DFT results

- *OSiO → *SiO + *O over Rh(111): r2SCAN+rVV10//rev-vdW-DF2 (remark: the same calculation in rev-vdW-DF2 missed its lab check; the slab's lower magnetic state isn't used) activation barrier relative to the adsorbed reactant 0.76 eV
- clean (001) face of TiSi2 in the C54 structure, surface Ti atom (bonded to 7 Si, and to O of the adsorbate; 0.1 Å below the adsorbate-free surface's top heavy atom) beside reacted O3 (split into 3 × O (on Si and Ti)), surface concentration Γ = 0.64 nm⁻²: PBEsol ΔSCF on r2SCAN+rVV10 geometries (remark: its lab check passed, but had no case like this; the thin slab distorts; the surface is metastable, as it has a lower form; its calibration, in a metal, may not carry over; other products may be lower) Fermi-referenced Ti 2p3/2 XPS binding energy calibrated to a single measured peak 453.73 eV
- bare (101) surface of anatase TiO2, Cl atom (bonded to Ti of the surface) of the adsorbed product of the step MoO2Cl* → MoO2* + Cl* (earlier: MoO2Cl2 dissociates at its bond to Cl), surface concentration Γ = 0.86 nm⁻²: HSE06 ΔSCF on r2SCAN+rVV10 geometries (remark: not checked against measurements; the product may have lower forms) chemical shift ΔEb of the chlorine 2p3/2 binding energy relative to chlorine bonded to molybdenum in MoO2Cl2 vapour -3.45 eV
- the aqueous cleavage of the W-O bond of WO2(OH)-OWO2OH (a cluster model of WO3) by HCl, 3 further explicit waters, etchant at 1 mol/L, its parts already together, a path on which the metal first binds the new group: LC-ωPBE-D3(BJ)/SMD//B3LYP-D4 (remark: this method missed its lab check; no saddle was found, so a constrained structure stands in for it; in ωB97M-V/SMD it lies below a neighboring minimum, so is no barrier from that side; includes the metal's uptake of water; the metal may hold too few waters; forms with a further bridge, which can be much lower, were left out) G_rel of the 3rd TS (W-O bond-breaking step, T = 25 °C, zero at isolated reactants) 5.9 kJ mol⁻¹
- freestanding (111)-oriented Hf0.5Zr0.5O2 thin film 5 cation layers thick, cut from the ferroelectric orthorhombic Pca2_1 phase, polar c axis, alternating Hf/Zr planes, (1×2) surface cell, 1 O²⁻ added to the positive face and as many removed from the negative face per 91 Å²: one-shot HSE06 on r2SCAN+rVV10 orbitals and geometries (remark: not checked against measurements; the k-mesh can miss a band edge) bulk-based EA of the positively polarized surface 2.30 eV, χ (bulk CBM, P⁻ surface) 2.04 eV
- La-substituted wurtzite GaN (8.33% cation-site substitution), (0001)-oriented film at +1% biaxial strain, single Ga44La4N48 special quasirandom structure: r2SCAN+rVV10 (remark: not checked against measurements) ε⊥(0) relative to c at fixed strain 11.45, static relative permittivity εr along c at constant strain 12.56
- SiMe2(NMe2)2 adsorbed on bare α-quartz SiO2(0001), closed by siloxane bridges, coverage 0.70 × 10¹⁴ cm⁻², molecular state: r2SCAN+rVV10 adsorption-induced deformation energy of the surface 0.01 eV, adsorbate preparation energy 0.07 eV, interaction energy of the deformed adsorbate and surface -0.58 eV, non-local van der Waals contribution to the adsorption energy -0.41 eV
- amorphous form of InGaZnO4, In atom (bonded to 6 O; to 5 O without the defect; 3.64 Å from the defect) at interstitial H (charge +1; as a hydroxyl; nearest metals Zn at 2.3 Å, Zn at 2.3 Å, Zn at 2.5 Å, In at 2.6 Å and Ga at 2.9 Å): HSE06 on r2SCAN geometries (remark: such values missed their lab check, which had only other elements; a learned potential made the glass) indium-115 quadrupolar coupling C_Q 438 MHz
- gaseous WF3Cl3, name: trichlorotrifluorotungsten: ωB97M-V//ωB97X-D3(BJ) Cl 3p contribution to the orbital from which the electron is removed in vertical ionisation 99 %, root-mean-square orbital radius r_rms of the electron removed by vertical ionization 2.2 Å
- gaseous ZrH2F, name: fluorodihydridozirconium: ωB97X-D3(BJ) Zr–H distance (center to ligand) 1.873 Å, internuclear separation R(Zr–F) 1.897 Å, θ_F-Zr-H 117 °, angle between two Zr–H bonds 118 °
- elementary step CH2CHCH* → CHCHCH* + H* at the Al/Ir-terminated (110) surface of IrAl: rev-vdW-DF2 (remark: not checked against measurements) ΔE_rxn (species adsorbed separately) -0.42 eV
- Si substituting for Ni at the coincidence interface of Si-terminated NiSi2(111) with Si-terminated 3C-SiC(111), substituting on the most compressed Ni site, one antisite atom per 1.13 nm², matched at 9:13 surface cells, rotated by 13.9°, SiC strained by 2.9% and 2.9%: DFT (r2SCAN) (remark: not checked against measurements; an idealized interface, with no sites tried inside the SiC) segregation energy E_seg (zero: solute substituting in bulk NiSi2, negative: bound) 0.08 eV
- HfO2 (space group #29), oxygen divacancy (Va_O–Va_O), global-minimum configuration found for each charge state: hybrid DFT (HSE06) (remark: the pair may not be bound; not checked against measurements) ΔE_form at ε_vol = -1.5% (hydrostatic), q = +4, EF at VBM -10 meV, ΔE_form at ε_vol = +1.5% (hydrostatic), q = +4, EF at VBM -17 meV, ΔE_form (-2% biaxial strain, (001) plane, q = +4, EF at VBM) -49 meV, ΔE_form (+2% biaxial strain, (001) plane, q = +4, EF at VBM) -15 meV, ΔE^f (q = +4, EF = Ev, σ ∥ [100], ε = -1%) -28 meV, ΔE^f (q = +4, EF = Ev, σ ∥ [100], ε = +1%) 11 meV
- gas-phase reaction Ru(cyclo[CHCHCHCHN])(EtCp) + Si(OH)(NH2)3 → Ru(cyclo[CHCHCHCHN])(OSi(NH2)3) + EtCpH, second reactant: a molecular model of a silanol on nitride; surface modeled: silicon nitride; EtCpH: 1-ethylcyclopentadiene: transition-state theory with Eckart tunneling on PW6B95-D3(BJ)//ωB97X-D3(BJ) (remark: not checked against measurements; another of the model's groups binds in the highest saddle, which may lie too low; part of the path wasn't followed, so the barrier may be higher) log10 k at 100 °C (high-pressure limit, k in cm³ molecule⁻¹ s⁻¹) -41.4, log10 k at 200 °C (high-pressure limit, k in cm³ molecule⁻¹ s⁻¹) -36.3, log10 k at 300 °C (high-pressure limit, k in cm³ molecule⁻¹ s⁻¹) -32.9, log10 k at 400 °C (high-pressure limit, k in cm³ molecule⁻¹ s⁻¹) -30.5
- amorphous In-Zn oxide (In:Zn = 5:1), Zn atom (bonded to 5 O; 2.87 Å from the defect) at an O vacancy holding one H (charge -1; as H on metal; the missing O was bonded to 3 In; nearest metals In at 1.9 Å, In at 2.0 Å, In at 2.4 Å, In at 2.7 Å and Zn at 4.0 Å): HSE06 on r2SCAN geometries (remark: such values missed their lab check; a learned potential made the glass; the structure isn't a minimum in HSE06; it may ionize in a larger cell; metals trap two of the electrons, and in HSE06 such forms are almost never as stable as charge +1) C_Q(⁶⁷Zn) 34.2 MHz
- gas-phase reaction V(OSiMe3)4 → V(OSiMe3)3 + OSiMe3: ωB97M-V//PBE0-D3(BJ) (remark: not checked against measurements) bond dissociation enthalpy (BDE) at 298 K 394.7 kJ mol⁻¹, reaction Gibbs free energy at 298 K and 1 bar 328 kJ mol⁻¹, reaction Gibbs free energy at 500 K and 1 bar 280 kJ mol⁻¹, reaction Gibbs free energy at 700 K and 1 bar 233 kJ mol⁻¹